DFT results

RPBE gives the P_Al substitutional defect at the NiAl(110)/Ru(0001) coincidence-lattice interface (Γ = 1/0.93 atoms/nm², 8:15 interface supercell, twisted by 30°, Ru lattice strained -0.2% and -2.2%) (remark: the same calculation in r2SCAN missed its lab check; an idealized interface, with no sites tried inside the Ru; the conductor would break within itself first) a Rice-Wang strengthening energy per solute atom (positive = strengthening, negative = embrittling), solute remaining on the Ru surface of -0.36 eV. r²SCAN predicts that N at a Σ17(530)[001] STGB of bcc Mo (solute coverage of one atom per 0.87 nm²) (remark: only its sign was checked against measurements) has a free-surface minus interface segregation energy per solute atom (Rice-Wang, negative = embrittling), with the most stable site on either fracture surface of -0.81 eV and a ΔW_sep (solute at its lowest-energy fracture-surface site) of -0.15 J/m2.